When a sheet of 1T-HfSe2 (space group P-3m1) (2 layers) is calculated with PBE, the ionization potential is 5.45 eV.
We ran PBEsol on a neutral Mo vacancy in a sheet of MoSe2 (under -1% of biaxial strain in its plane, 36-atom cell) and found that its calculated largest gap near EF is 0.730 eV and its calculated energy gap between occupied and unoccupied states is 0.000 eV.
We ran rSCAN on the (11-20) face of NiCo₂SiGe (space group P3m1, No. 156) (5.7 Å film) (remark: doubtful: it includes the strain energy of another functional's geometry) and found that its surface formation energy is 1.88 J m⁻².
When InGa₃Al₄P₆As₂ (space group Pm, No. 6) is calculated with PET-OMat-S+D3(BJ) (machine-learned potential), the arithmetic mean of the Voigt and Reuss shear moduli is 43.15 GPa, the polycrystalline Young's modulus (Hill) is 109.5 GPa, the highest phonon frequency at q = 0 for the cell used in the calculation is 450.3 1/cm and the Ga₂Al₂P₃As–In₂Al₂P₃As mixing energy (Pm endmembers as reference) is -2.827 meV atom⁻¹.
When the (100) face of titanium orthosilicate (space group Cmmm, No. 65) (6.3 Å film) is calculated with BLYP, the calculated band gap is 3.07 eV.
We ran PBEsol on the (110) face of BeFeNi₂ (space group P4/mmm, No. 123) (7.2 Å film) and found that its magnetization M is 0.80 Bohr magnetons per atom.
We ran LDA on Cs₂Rb₂WSeO₆ (space group P3, No. 143) (remark: doubtful) and found that its electron band mass is 8.00 m0.
When the (010) face of AgCuS₂ (space group P2₁/c, No. 14) (9.5 Å film) is calculated with PBE+D3(BJ), the E_vac − EF is 5.53 eV.
We ran PBE+D3(BJ) on TaMoS₂Se₂ (space group P3m1, No. 156) and found that its D(E) averaged from about 0.4 eV below to about 0.4 eV above EF is 0.357 states/eV per atom.
We ran vdW-DF on the (001) face of Sr₂AgO₄ (space group I4/mmm, No. 139) (6.2 Å film) (remark: doubtful) and found that its D(E) averaged from about 0.2 eV below to about 0.2 eV above EF is 0.311 states/eV per atom.
We ran PBE on the (11-20) face of AlBN₂ (space group P3m1, No. 156) (7.1 Å film) (remark: doubtful: it includes the strain energy of another functional's geometry) and found that its surface formation energy is 1.04 J m⁻².
When CsRbH₄P₂O₈ (space group Pm, No. 6) is calculated with PBE, the formation energy per atom is -1.82 eV atom⁻¹.
When the (100) face of Hf₂Ta₃ (space group C2/m, No. 12) (6.9 Å film) is calculated with PBEsol (remark: doubtful: it includes the strain energy of another functional's geometry), the surface formation energy is 2.05 J m⁻².
When the (10-10) face of wurtzite gallium(III) phosphide (9.9 Å film) is calculated with LDA, the ionization potential is 5.37 eV. As measured, GaP (F-43m) has an ionisation energy of 6 eV (approximate).
We ran LDA on the (11-20) surface of InAlN2 (space group R3m) (9.9 Å film) and found that its electron affinity is 4.62 eV.
We ran PBEsol on Nb₆AlSn (space group Pm-3, No. 200) and found that its D(E) averaged from about 0.4 eV below to about 0.4 eV above EF is 1.180 states/eV per atom.